Computed values

With r2SCAN+D3(BJ)-ATM, we obtain for the neutral point defect V_Al in AlNa3As2 (Ibam) (48 atoms/cell) a net magnetic moment of the simulation cell (spin only) of 2.999 μ_B and a max. atomic spin moment ms of 0.335 μ_B.
Calculations on a neutral Ga vacancy (site 2 of 2) in Ga2AlN3 (P31m) (36-atom cell) with r2SCAN yield a net magnetic moment of the simulation cell (spin only) of 3 μ_B and a max. atomic spin moment ms of 0.598 μ_B.
With r2SCAN+rVV10, we obtain for the point defect Sn_Mo in molybdenum trioxide-II (P2_1/m) (1/8 substitution) a net magnetic moment of the simulation cell (spin only) of 2 μ_B and a max. atomic spin moment ms of 0.860 μ_B.
Calculations on a vanadium substitutional on titanium (site 4 of 4) in Ti4O7 (tetratitanium heptoxide) (P-1) (1/16 substitution) with r2SCAN (remark: doubtful: the cells may be in different spin or electronic states, so their differences needn't come from the stated change) yield a net magnetic moment of the simulation cell (spin only) of 8.713 μ_B.
With PBEsol, we obtain for Te substituting for Br in H6AlO4Br (C2/c) (1 in 4) a net magnetic moment of the simulation cell (spin only) of 1 μ_B and a max. atomic spin moment ms of 0.360 μ_B.
Calculations on Al substituting for Zn in In2MnZnF6 (Fm-3m) (1 in 4) with PBEsol (remark: doubtful: the moment doesn't fit the electron count, so bands are partly filled on this k-mesh) yield a net magnetic moment of the simulation cell (spin only) of 19.67 μ_B and a max. atomic spin moment ms of 4.302 μ_B.
With PBEsol, we obtain for the point defect Sn_Sb in Sr3BSbO3 (P6_3/mmc) (1/6 substitution) a net magnetic moment of the simulation cell (spin only) of 1 μ_B and a max. atomic spin moment ms of 0.409 μ_B.
With DD-RSH-CAM, we obtain for the point defect Co_Ca in cubic calcium metasilicate perovskite (Co doping level: 12.5%) a net magnetic moment of the simulation cell (spin only) of 3 μ_B.
With HSE06, we obtain for the point defect Sb_In in InNi3 (P6_3/mmc) (1/6 substitution) (remark: doubtful) a net magnetic moment of the simulation cell (spin only) of 9.2 μ_B.
Calculations on the point defect Fe_Mg in MgAl2O4 (magnesium aluminate) (I4_1/amd) (1/4 substitution) with PBEsol+SOC yield a net magnetic moment of the simulation cell (spin only) of 3.999 μ_B, a max. atomic spin moment ms of 3.466 μ_B and a largest magnitude of the atomic orbital moment μL of 0.083 μ_B.
Calculations on the point defect Bi_Te in GaInSTe (P-6m2) (1/8 substitution) with r2SCAN+D3(BJ)-ATM (remark: doubtful: the moment doesn't fit the electron count, so bands are partly filled on this k-mesh) yield a net magnetic moment of the simulation cell (spin only) of 0.626 μ_B and a max. atomic spin moment ms of 0.213 μ_B.
With r2SCAN+rVV10, we obtain for the point defect Sb_Zr in ZrLi2K2Te4 (C2) (1/4 substitution) a net magnetic moment of the simulation cell (spin only) of 1 μ_B and a max. atomic spin moment ms of 0.122 μ_B.